DFT results

When the aqueous cleavage of the Si-N bond of Si(NHSiH3)F2-NHSiH3 (a cluster model of silicon nitride) by HF with H3O⁺ (3 further explicit waters, etchant at 1 mol/L, its parts already together, associative path) is calculated with PBE0-D3(BJ)/SMD//B3LYP-D4 (remark: this method missed its lab check), the relative Gibbs energy of TS5 (H transfer, 25 °C, separated reactants = 0) is -53.8 kJ/mol, the relative Gibbs energy of intermediate 5 (adduct, 25 °C, separated reactants = 0) is -57.5 kJ/mol, the Gibbs energy of the sixth activated complex (Si-N cleavage) minus the summed Gibbs energies of the isolated reactants at 25 °C is -10.2 kJ/mol and the G(product complex) − G(separated reactants) at 25 °C is -69.2 kJ/mol.

We ran ωB97M-V/SMD//B3LYP-D4 on aqueous-phase Ge-O bond scission by HF in the SiGe oxide model cluster GeF₃-OSiH₃ (explicit solvation by 3 further H2O, 1 mol dm⁻³ etchant, by an associative mechanism) (remark: this method missed its lab check) and found that its Gibbs energy change from the separated reactants to the fifth transition state (Ge–O bond rupture) at 25 °C is -6.8 kJ/mol and its G(product complex) − G(separated reactants) at 25 °C is -50.4 kJ/mol.